First-principles data

Calculations on GaAs (dopant: Be, doping density: 10^16.8/cm³, growth: 900 °C at anion share 0.5) with VASP (PBEsol) (remark: in holes, at the solubility limit) yield a log10 of the doping limit per cm³ of 20.77.
With our DFT code (r2SCAN), we obtain for Cu2O (dopant: N, doping density: 10^15/cm³, growth: 700 °C at anion share 1) (remark: in holes, at the solubility limit) a log10 of the doping limit per cm³ of 19.39.
With VASP (PBEsol with hybrid band edges), we obtain for MoS2, doped with 10^20.7 cm⁻³ Nb, grown at 700 °C with anion share 0.6 (remark: in holes, at the solubility limit) a log10 of the doping limit per cm³ of 19.28.
With HSE06 defect energies with mass action, we obtain for WS2 doped to 10^20.6 cm⁻³ with niobium, grown at 1100 °C in 10^−3.5 bar of hydrogen with the anion chemical potential a fraction 0.75 of the way from the anion-poor to the anion-rich limit, and subsequently annealed at 425 °C (remark: hydrogen from H2 or its compound with the anion, whichever gives it the lower chemical potential; in holes, at the solubility limit) a log10 of the doping limit per cm³ of 20.63.
With VASP (PBEsol), we obtain for WS2 with 20% MoS2, doped with 10^20.55 cm⁻³ Ta, grown at 1025 °C with anion share 0.7 (remark: in holes, at the solubility limit) a log10 of the doping limit per cm³ of 20.95.
Calculations on Ge with 10% Si, doped with 10^19.25 cm⁻³ Ga, grown at 800 °C with our DFT code (r2SCAN) (remark: in holes, at the solubility limit) yield a log10 of the doping limit per cm³ of 20.86.
Calculations on 1200 °C-grown Si with 10^19.45/cm³ Ga doping with VASP (PBEsol with hybrid band edges) (remark: in holes, at the solubility limit) yield a log10 of the doping limit per cm³ of 20.04.
With our DFT code (r2SCAN), we obtain for Ge–35% Si alloy with Ga and Sn concentrations of 10^20.12 and 10^20 cm⁻³ respectively, grown at 550 °C and a hydrogen partial pressure of 10^0 bar (remark: in holes, at the solubility limit) a log10 of the doping limit per cm³ of 20.47.
Calculations on a 4H-SiC crystal grown in hydrogen (10^−1 bar, 2100 °C, anion share 1) with Al incorporated at 10^18.4 cm⁻³ and then heat-treated at 1200 °C with VASP (PBEsol with hybrid band edges) (remark: hydrogen from H2 or its compound with the anion, whichever gives it the lower chemical potential; in holes, at the solubility limit) yield a log10 of the doping limit per cm³ of 17.86.
Calculations on GaSb, doped with 10^19.56 cm⁻³ Zn, grown at 550 °C with anion share 0.75 and 10^−1 bar of hydrogen, annealed at 400 °C with VASP (PBEsol with hybrid band edges) (remark: in holes, at the solubility limit) yield a log10 of the doping limit per cm³ of 20.27.
With HSE (25% exact exchange in Si, 33% in Ge) defect energies with mass action, we obtain for Si_(1−x)Ge_x (x = 25%) doped with 10^20.02 cm⁻³ Ga and grown at 900 °C (remark: in holes, at the solubility limit) a log10 of the doping limit per cm³ of 19.91.
Calculations on ZnTe (dopant: Li, doping density: 10^18/cm³, growth: 925 °C at anion share 1) with VASP (PBEsol with hybrid band edges) (remark: in holes, at the solubility limit) yield a log10 of the doping limit per cm³ of 18.77.
Calculations on magnesium-doped CuAlO2 containing 50 mol% CuGaO2, with a dopant concentration of 10^19.9 cm⁻³, after growth in 10^−2 bar of hydrogen at 700 °C, copper share 1 and anion share 0.9 followed by annealing at 600 °C with our DFT code (r2SCAN) (remark: hydrogen from H2 or its compound with the anion, whichever gives it the lower chemical potential; in holes, at the solubility limit) yield a log10 of the doping limit per cm³ of 20.70.
Calculations on SnS (dopant: Na, doping density: 10^19.63/cm³, growth: 450 °C at anion share 1) with our DFT code (r2SCAN) (remark: in holes, at the solubility limit) yield a log10 of the doping limit per cm³ of 20.40.
Calculations on InAs (dopant: Be, doping density: 10^18.85/cm³, growth: 900 °C at anion share 0.54) with VASP (PBEsol) (remark: in holes, at the solubility limit) yield a log10 of the doping limit per cm³ of 20.26.
With HSE (33% exact exchange) defect energies in mass action, we obtain for GaP, doped with 10^17.1 cm⁻³ Zn, grown at 700 °C with anion share 0.55 and 10^−2 bar of hydrogen, annealed at 500 °C (remark: in holes, at the solubility limit) a log10 of the doping limit per cm³ of 18.57.
Calculations on MoTe2, doped with 10^20.1 cm⁻³ Sb, grown at 800 °C with anion share 0 with HSE06 defect energies with mass action (remark: in holes, at the solubility limit) yield a log10 of the doping limit per cm³ of 18.44.
Calculations on Al-doped 4H-SiC (N_Al = 10^17.8 cm⁻³, T_growth = 1500 °C, anion share = 1) with HSE06 defect energies in mass action (remark: in holes, at the solubility limit) yield a log10 of the doping limit per cm³ of 18.08.
With VASP (PBEsol with hybrid band edges), we obtain for MoSe2 (dopant: Nb, doping density: 10^19.2/cm³, growth: 700 °C at anion share 0.7) (remark: in holes, at the solubility limit) a log10 of the doping limit per cm³ of 19.90.
Calculations on GaAs (dopant: Zn, doping density: 10^19.7/cm³, growth: 550 °C at anion share 0.42) with VASP (PBEsol with hybrid band edges) (remark: in holes, at the solubility limit) yield a log10 of the doping limit per cm³ of 19.15.
Calculations on 400 °C-annealed ZnTe with a CdTe content of 10% and phosphorus doping of 10^17.9 cm⁻³ (growth conditions: 950 °C, anion share 0.4, 10^−1 bar hydrogen) with VASP (PBEsol) (remark: in holes, at the solubility limit) yield a log10 of the doping limit per cm³ of 20.10.
With our DFT code (r2SCAN), we obtain for AlSb, doped with 10^20.7 cm⁻³ Ge, grown at 900 °C with anion share 0 (remark: in holes, at the solubility limit) a log10 of the doping limit per cm³ of 20.43.
Calculations on SnS (dopant: Ag, doping density: 10^20.3/cm³, growth: 700 °C at anion share 1) with VASP (PBEsol with hybrid band edges) (remark: in holes, at the solubility limit) yield a log10 of the doping limit per cm³ of 20.00.
With HSE (33% exact exchange) defect energies in mass action, we obtain for ZnTe doped to 10^18.06 cm⁻³ with arsenic, grown at 1000 °C in 10^−1 bar of hydrogen with the anion chemical potential a fraction 0.48 of the way from the anion-poor to the anion-rich limit, and subsequently annealed at 500 °C (remark: in holes, at the solubility limit) a log10 of the doping limit per cm³ of 19.43.
Calculations on 700 °C-grown Ge with 10^20.07/cm³ Ga doping with our DFT code (r2SCAN) (remark: in holes, at the solubility limit) yield a log10 of the doping limit per cm³ of 20.82.
With our DFT code (r2SCAN), we obtain for GaAs with a GaSb content of 50% and beryllium doping of 10^19.65 cm⁻³, for a growth temperature of 700 °C and an anion share of 0.73 (remark: in holes, at the solubility limit) a log10 of the doping limit per cm³ of 20.50.
With our DFT code (r2SCAN), we obtain for 400 °C-annealed GaAs with an AlAs content of 35% and zinc doping of 10^18.4 cm⁻³ (growth conditions: 800 °C, anion share 0.6, 10^−1 bar hydrogen) (remark: in holes, at the solubility limit) a log10 of the doping limit per cm³ of 20.41.
Calculations on BP, doped with 10^19.7 cm⁻³ Be, grown at 725 °C with anion share 0.6 with our DFT code (r2SCAN) (remark: in holes, at the solubility limit) yield a log10 of the doping limit per cm³ of 17.60.
Calculations on GaP doped to 10^18.1 cm⁻³ with zinc, grown at 1000 °C in 10^−2 bar of hydrogen with the anion chemical potential a fraction 0 of the way from the anion-poor to the anion-rich limit, and subsequently annealed at 500 °C with VASP (PBEsol with hybrid band edges) (remark: in holes, at the solubility limit) yield a log10 of the doping limit per cm³ of 18.91.
Calculations on BAs, doped with 10^19.67 cm⁻³ Be, grown at 725 °C with anion share 0.6 with VASP (PBEsol) (remark: in holes, at the solubility limit) yield a log10 of the doping limit per cm³ of 19.50.
Calculations on 1050 °C-grown Si with 10^18.9/cm³ B doping with HSE with exchange set by host (25% Si, 33% Ge) (remark: in holes, at the solubility limit) yield a log10 of the doping limit per cm³ of 19.38.
With VASP (PBEsol), we obtain for CuGaS2 containing 10^18 Zn atoms/cm³, grown at 400 °C, anion richness 1 (0 = anion-poor, 1 = anion-rich) and copper share 1 (remark: in holes, at the solubility limit) a log10 of the doping limit per cm³ of 20.47.